[r²SCAN+rVV10] ErTbNCl3 in No. 12: mean electron mass = 1.50 electron masses
[DFT-r2SCAN] CuMg11Y in No. 12: interband ε2 (0.5 eV) = 120, interband ε2 (0.75 eV) = 69, interband ε2 (1 eV) = 48, interband ε2 (1.25 eV) = 40, interband ε2 (1.5 eV) = 35, interband ε2 (2 eV) = 23